{"compound": "Sc2MgSi2O8", "space_group": "P21/c", "method": "r²SCAN", "equilibrium crystal shape (ECS) elongation": 1.09, "flatness of the Wulff polyhedron": 1.29, "proportion of the equilibrium particle surface occupied by the dominant facet type [%]": 27, "mean specific surface energy of the Wulff polyhedron [J m⁻²]": 1.21, "ΔE_f (5 nm particle) [eV/atom]": -3.239, "sphericity of the equilibrium crystal shape": 0.92}
{"compound": "ordered CuAlTe0.5S1.5", "space_group": "C2", "method": "r²SCAN+rVV10", "crystal density [g/cc]": 4.18, "energy above the convex hull of competing phases [meV atom⁻¹]": 45, "E_coh [eV/atom]": 4.21}
{"compound": "Au(SO3)Cl", "space_group": "P-1", "method": "r²SCAN+rVV10", "volume [Å³/atom]": 16.9}
{"compound": "Ga26PdAs27", "space_group": "F-43m", "method": "r²SCAN", "crystal density [g/cc]": 5.33, "energy above the convex hull of competing phases [meV atom⁻¹]": 32, "E_coh [eV/atom]": 3.30, "Fermi-level density of states [per eV per atom]": 0.13}
{"compound": "NiCu3O6", "space_group": "P2/m", "method": "r²SCAN", "crystal density [g/cc]": 6.08, "energy above the convex hull of competing phases [meV atom⁻¹]": 84, "E_coh [eV/atom]": 4.00, "Fermi-level density of states [per eV per atom]": 0.05}
{"compound": "AlCo4Mn3", "space_group": "I4/mmm", "system": "(100) slab", "method": "r²SCAN", "WF [eV]": 4.54}
{"compound": "TiSn2O6", "space_group": "P-421m", "method": "r²SCAN+rVV10", "volume [Å³/atom]": 11.4}
{"compound": "CdNa2S2", "space_group": "Ibam", "system": "(101) slab", "method": "r²SCAN+rVV10", "surface formation energy [J m⁻²]": 0.48}
{"compound": "ordered Hf1.5Zr0.5N", "space_group": "Amm2", "method": "r²SCAN", "crystal density [g/cc]": 11.65, "energy above the convex hull of competing phases [meV atom⁻¹]": 9, "E_coh [eV/atom]": 7.08, "Fermi-level density of states [per eV per atom]": 0.40}
{"compound": "WC-type hafnium monosulfide", "space_group": "P-6m2", "system": "(0001) slab", "method": "r²SCAN+rVV10", "surface formation energy [J m⁻²]": 2.05}
{"compound": "thallium bismuth telluride", "space_group": "R-3m", "method": "HSE06+D3", "volume [Å³/atom]": 32.9}
{"compound": "HfSc4N4", "space_group": "C2/m", "method": "r²SCAN", "mean specific surface energy of the Wulff polyhedron [J m⁻²]": 1.49, "proportion of the equilibrium particle surface occupied by the dominant facet type [%]": 64, "flatness of the Wulff polyhedron": 1.039, "equilibrium crystal shape (ECS) elongation": 1.03, "sphericity of the equilibrium crystal shape": 0.82, "ΔE_f (5 nm particle) [eV/atom]": -1.761}
{"compound": "LaTa2O6", "space_group": "C2/m", "system": "(110) surface", "method": "r²SCAN", "surface formation energy [J m⁻²]": 0.98}
{"compound": "Nb10C7", "space_group": "C2/m", "system": "(10-1) slab", "method": "DFT-LDA", "surface formation energy [J m⁻²]": 2.51}
{"compound": "LaTa2N4", "space_group": "Pnma", "system": "neutral N vacancy", "method": "r²SCAN", "net moment change per monovacancy (ΔM_vac) [μB]": 0.00}
{"compound": "AlHf3", "space_group": "P63/mmc", "method": "r²SCAN", "crystal density [g/cc]": 11.52, "energy above the convex hull of competing phases [meV atom⁻¹]": 18, "E_coh [eV/atom]": 5.91, "Fermi-level density of states [per eV per atom]": 0.53}
{"compound": "WScO4", "space_group": "P2/c", "method": "r²SCAN+U", "calculated smallest direct gap [eV]": 1.62}
{"compound": "In2Ca3Br8", "space_group": "R-3m", "method": "HSE", "calculated smallest direct gap [eV]": 4.29}
{"compound": "AgV4O10", "space_group": "Cm", "method": "r²SCAN", "crystal density [g/cc]": 4.21, "energy above the convex hull of competing phases [meV atom⁻¹]": 11, "E_coh [eV/atom]": 5.63, "Fermi-level density of states [per eV per atom]": 0.19}
{"compound": "ZnSc2O4", "space_group": "Fd-3m", "system": "ion: Cu, by: interstitial, directions: 1", "method": "HSE06 (on a learned potential's structures, which DFT didn't relax again where its forces were small, with any size correction from that potential's own relaxations, and in HSE06's lattice)", "HSE06 migration barrier of interstitial Cu along the lowest-energy path [eV]": 0.123}
{"compound": "GeIrSe", "space_group": "P21/c", "method": "r²SCAN+rVV10", "formation energy per atom [eV/atom]": -0.45}
{"compound": "Cd3ZnTe4", "space_group": "I-42m", "method": "HSE", "hole Fermi surface complexity factor (HSE06)": 1.5, "HSE06 hole effective mass along the lightest direction [m₀]": 0.51, "m_h* in the heaviest direction (HSE06) [m₀]": 0.53, "smallest HSE06 direct gap between the top two valence bands near the band edge [eV]": 0.01, "assured hole complexity factor calculated with the HSE06 hybrid functional": 1.5, "assured HSE06 hole DOS effective mass [m₀]": 0.69}
{"compound": "SrLuCuS3", "space_group": "Cmcm", "method": "r²SCAN", "incompressibility [GPa]": 63}
{"compound": "BaMnGaF7", "space_group": "C2/c", "method": "r²SCAN+U", "incompressibility [GPa]": 71}